Calculated properties

Compound; Theory; Remark; Result
Zr in contact with F-terminated diamond(001); r2SCAN with HSE06 band edges; this method failed its lab check; "Schottky barrier Φ_n 0.54 eV; Schottky barrier Φ_p 4.75 eV"
Pt₂Si₃(0001) contact to RbDyS₂(0001); r2SCAN+rVV10 with HSE06 band edges; "this method failed a lab check: a barrier's change between two metals on one substrate; 4f levels left out"; "Schottky barrier Φ_n 2.86 eV; Schottky barrier Φ_p 0.28 eV"
ML h-BN on a V(110) electrode; r2SCAN+rVV10 with HSE06 band edges; -; "Schottky barrier Φ_n 1.925 eV; Schottky barrier Φ_p 3.696 eV"
Lu(10-10) contact to rhombohedral BaTiO₃(11-20); r2SCAN+rVV10 with HSE06 band edges; this method failed a lab check: a barrier's change between two metals on one substrate; "Schottky barrier Φ_n 0.24 eV; Schottky barrier Φ_p 3.43 eV"
Ni₂In₃(0001) contact to MoO₃(100); r2SCAN+rVV10 with HSE06 band edges; this method failed a lab check: a barrier's change between two metals on one substrate; "Schottky barrier Φ_n 0.24 eV; Schottky barrier Φ_p 2.97 eV"
ML MoTe₂ on a Mo(110) electrode; r2SCAN+rVV10 with HSE06 band edges; this method failed a lab check: a barrier's change between two contacts, against spectra; "Schottky barrier Φ_n 0.632 eV; Schottky barrier Φ_p 0.744 eV"
Cu(111) contact to ZnF₂(110); r2SCAN+rVV10 with HSE06 band edges; this method failed a lab check: a barrier's change between two metals on one substrate; "Schottky barrier Φ_n 1.61 eV; Schottky barrier Φ_p 4.54 eV"
Ag(111) coating on CaF₂(111); r2SCAN+rVV10 with HSE06 band edges; -; Schottky barrier Φ_n 3.81 eV
NdSe(100) contact to ZnTe(100); r2SCAN+rVV10 with HSE06 band edges; "this method failed a lab check: a barrier's change between two metals on one substrate; 4f levels left out"; "Schottky barrier Φ_n 0.82 eV; Schottky barrier Φ_p 1.22 eV"
Ni3Si on Si(110), with segregated Sc; r2SCAN with HSE06 band edges; this method failed its lab check; "Schottky barrier Φ_n 0.42 eV; Schottky barrier Φ_p 0.69 eV"
TaAl3 on Si(110); r2SCAN with HSE06 band edges; this method failed its lab check; "Schottky barrier Φ_n 0.47 eV; Schottky barrier Φ_p 0.65 eV"
Fm-3m PtIn2(110) on F-43m YPtSb(110); r2SCAN+rVV10 with HSE06 band edges; this method failed a lab check: a barrier's change between two metals on one substrate; "Schottky barrier Φ_n 0.71 eV; Schottky barrier Φ_p -0.06 eV"